With r2SCAN meta-GGA, we obtain for Mg₂In (101̄0) [P6̄2m] a work function of 3.9 eV.
Calculations on CsCuTeSe3 [P213] with r2SCAN meta-GGA yield a density of 4.24 g/cm³, an energy above competing phases of 4 meV/atom and a cohesive energy of 2.93 eV/atom.
Calculations on AlHf6O9N3 [R3] (temperature: 300) with Boltzmann equation in the hybrid HSE06 yield a mean lattice thermal conductivity at 300 K by the Boltzmann equation in HSE06 of 3.41 W/(m K), a lattice thermal conductivity in its worst direction at 300 K by the Boltzmann equation in HSE06 of 2.78 W/(m K), a ratio of the best direction's lattice thermal conductivity to the worst's at 300 K by the Boltzmann equation in HSE06 of 1.68, a mean width of the phonons, as a share of their frequency, at 300 K by the Boltzmann equation in HSE06 of 2.65 % and a share of the lattice thermal conductivity that is tunnelling between modes at 300 K by the Boltzmann equation in HSE06 of 15.82 %.
With a fit to the RPA's screening (on r2SCAN's bands), we obtain for Na₉Be₃B₁₀O₂₁(BO₃) [R3] an inverse range of the screening of 1.35 Å⁻¹.
With r2SCAN meta-GGA, we obtain for SrB₄O₇ [Pmn2₁] a density of 4.01 g/cm³, an energy above competing phases of -24 meV/atom and a cohesive energy of 6.69 eV/atom. As measured, it has a density of 4.01 g/cm³ (orthorhombic, single crystal).
Calculations on LiTmMgS₃ [Imm2] (temperature: 300, mass of: Li, mass: 23.0) with Boltzmann equation in r2SCAN+rVV10, with Li's mass set to 23 yield a mean lattice thermal conductivity at 300 K by the Boltzmann equation in r2SCAN, with one element's mass changed of 2.99 W/(m K), a lattice thermal conductivity in its best direction at 300 K by the Boltzmann equation in r2SCAN, with one element's mass changed of 3.54 W/(m K), a lattice thermal conductivity in its worst direction at 300 K by the Boltzmann equation in r2SCAN, with one element's mass changed of 1.95 W/(m K), a ratio of the best direction's lattice thermal conductivity to the worst's at 300 K by the Boltzmann equation in r2SCAN, with one element's mass changed of 1.82, a mean lattice thermal conductivity with one isotope of each element at 300 K by the Boltzmann equation in r2SCAN, with one element's mass changed of 3.01 W/(m K) and a mean width of the phonons, as a share of their frequency, at 300 K by the Boltzmann equation in r2SCAN, with one element's mass changed of 5.03 %.
Calculations on wurtzite MnO [P6₃mc] with HSE06 hybrid DFT yield a calculated band gap of 2.0 eV. Measurements on MnO (manganosite, Fm-3m) find a band gap of 3.6 eV.
Calculations on SrCu4Zn2 [P21/c] with r2SCAN, at 300 K with vibrations yield a volume at 300 K with vibrations by r2SCAN of 16.05 Å³ per atom.